DFT results

Calculations on Na$_{2}$CaBiH (P4/mmm) with r2SCAN shifted to the HSE06 gap yield an ordinary-ray index of refraction at a wavelength of 589 nm of 3.92 and a refractive index for 589 nm light polarised parallel to the c-axis of 3.07.

With r2SCAN+rVV10 shifted to the HSE06 gap, we obtain for MgGeBr4 (R-3m) an ordinary-ray index of refraction at a wavelength of 589 nm of 2.29 and a refractive index for 589 nm light polarised parallel to the c-axis of 2.23.

With r2SCAN+rVV10 shifted to the HSE06 gap, we obtain for Rb3Y2BiSe6 (C2/m) a refractive index along c* at a wavelength of 589 nm of 2.47, a refractive index n$_{b}$ at 589 nm of 2.69 and a RI at 589 nm (along a) of 2.69.

With r2SCAN+rVV10 shifted to the HSE06 gap, we obtain for AlAsS$_{4}$ (P222) a RI at 589 nm (along a) of 2.30, a refractive index n$_{b}$ at 589 nm of 2.28 and a refractive index for 589 nm light polarised parallel to the c-axis of 2.18.

With r2SCAN+rVV10 shifted to the HSE06 gap, we obtain for Tl$_{2}$CuCl$_{2}$F$_{2}$ (Cmce) a RI at 589 nm (along a) of 2.28, a refractive index n$_{b}$ at 589 nm of 2.03 and a refractive index for 589 nm light polarised parallel to the c-axis of 2.03.

With r2SCAN+rVV10 shifted to the HSE06 gap, we obtain for K3La3CeSe8 (R-3m, No. 166) an ordinary-ray index of refraction at a wavelength of 589 nm of 2.56 and a refractive index for 589 nm light polarised parallel to the c-axis of 2.23.

With r2SCAN+rVV10 shifted to the HSE06 gap, we obtain for MgTe2 (Pnnm) a RI at 589 nm (along a) of 4.09, a refractive index n$_{b}$ at 589 nm of 3.48 and a refractive index for 589 nm light polarised parallel to the c-axis of 2.78.

With r2SCAN+rVV10 shifted to the HSE06 gap, we obtain for C$_{10}$H$_{18}$N$_{4}$O$_{6}$ (P$\bar{1}$) a refractive index n for 589 nm light polarised at 44° to the c axis of 1.49, a n(589 nm) at 54° from the b axis of 1.67 and a n(589 nm) at 45° from the b axis of 1.67.

With r2SCAN+rVV10 shifted to the HSE06 gap, we obtain for Sr6Bi2SbP (P21/c) a RI at 589 nm (along a) of 3.60, a refractive index n$_{b}$ at 589 nm of 3.78 and a refractive index along c* at a wavelength of 589 nm of 3.88.

With r2SCAN shifted to the HSE06 gap, we obtain for RbAlP$_{2}$O$_{7}$ (P$\bar{1}$) a refractive index n for 589 nm light polarised at 38° to the c axis of 1.58, a real part of the refractive index at 589 nm with the electric field 25° off the a axis of 1.59 and a refractive index n for 589 nm light polarised at 52° to the c axis of 1.60.

With r2SCAN shifted to the HSE06 gap, we obtain for SrPdV$_{2}$O$_{8}$ (P$\bar{3}$m1) an ordinary-ray index of refraction at a wavelength of 589 nm of 2.34 and a refractive index for 589 nm light polarised parallel to the c-axis of 2.25.

With r2SCAN+rVV10 shifted to the HSE06 gap, we obtain for Tl$_{2}$TcCl$_{4}$F$_{2}$ (C2/m) a refractive index n for 589 nm light polarised at 45° to the c axis of 2.01, a refractive index n$_{b}$ at 589 nm of 2.21 and a real part of the refractive index at 589 nm with the electric field 34° off the a axis of 2.28.

With r2SCAN+U+rVV10 shifted to the HSE06 gap, we obtain for RbCuMoCl$_{6}$ (C2) a refractive index n$_{b}$ at 589 nm of 1.69, a refractive index n for 589 nm light polarised at 11° to the c axis of 1.81 and a real part of the refractive index at 589 nm with the electric field 15° off the a axis of 2.27.

Calculations on TlGaSiF$_{6}$ (P3m1) with r2SCAN shifted to the HSE06 gap+SOC yield an ordinary-ray index of refraction at a wavelength of 589 nm of 1.71 and a refractive index for 589 nm light polarised parallel to the c-axis of 1.69.

With r2SCAN shifted to the HSE06 gap, we obtain for Na$_{2}$SbB$_{3}$O$_{8}$ (P2$_{1}$/c) a refractive index n for 589 nm light polarised at 4° to the c axis of 1.61, a refractive index n$_{b}$ at 589 nm of 1.64 and an index of refraction at 589 nm approximately perpendicular to the bc-plane of 1.67.

Calculations on BaAg$_{2}$ZrF$_{8}$ (P2/m) with r2SCAN shifted to the HSE06 gap yield a real part of the refractive index at 589 nm with the electric field 39° off the a axis of 1.57, a refractive index n$_{b}$ at 589 nm of 1.60 and a refractive index n for 589 nm light polarised at 44° to the c axis of 1.61.

With r2SCAN+rVV10 shifted to the HSE06 gap, we obtain for AgIrI$_{4}$ (C2/m) a refractive index n for 589 nm light polarised at 28° to the c axis of 3.14, a refractive index n$_{b}$ at 589 nm of 3.22 and a real part of the refractive index at 589 nm with the electric field 16° off the a axis of 3.75.

With r2SCAN+rVV10 shifted to the HSE06 gap, we obtain for C$_{10}$H$_{6}$CoN$_{6}$NaO$_{8}$ (P$\bar{1}$) a n(589 nm) at 41° from the b axis of 1.75, a real part of the refractive index at 589 nm with the electric field 44° off the a axis of 1.93 and a refractive index n for 589 nm light polarised at 42° to the c axis of 2.11.

Calculations on Bi$_{5}$Al$_{3}$Cl$_{12}$ (R$\bar{3}$c) with r2SCAN shifted to the HSE06 gap+SOC yield an ordinary-ray index of refraction at a wavelength of 589 nm of 2.41 and a refractive index for 589 nm light polarised parallel to the c-axis of 2.69.

With r2SCAN shifted to the HSE06 gap+SOC, we obtain for Pb(SH)Br (C2/m) an index of refraction at 589 nm approximately perpendicular to the bc-plane of 2.58, a refractive index n for 589 nm light polarised at 5° to the c axis of 2.59 and a refractive index n$_{b}$ at 589 nm of 2.70.

Calculations on NaTcO(PO4) (C2/c) with r2SCAN shifted to the HSE06 gap yield a refractive index along a* (λ = 589 nm) of 1.91, a refractive index n$_{b}$ at 589 nm of 1.94 and a refractive index for 589 nm light polarised parallel to the c-axis of 2.88.

With r2SCAN shifted to the HSE06 gap, we obtain for LiLa$_{4}$AgO$_{8}$ (Cmmm) a RI at 589 nm (along a) of 2.35, a refractive index n$_{b}$ at 589 nm of 2.04 and a refractive index for 589 nm light polarised parallel to the c-axis of 2.35.

Calculations on Y$_{2}$SiO$_{4}$Se (Pbcm) with r2SCAN shifted to the HSE06 gap yield a RI at 589 nm (along a) of 2.25, a refractive index n$_{b}$ at 589 nm of 2.24 and a refractive index for 589 nm light polarised parallel to the c-axis of 2.21.

Calculations on Sr2BiAlO6 (P21/c) with r2SCAN shifted to the HSE06 gap yield a refractive index n$_{b}$ at 589 nm of 2.16, a refractive index n for 589 nm light polarised at 5° to the c axis of 2.16 and an index of refraction at 589 nm approximately perpendicular to the bc-plane of 2.17.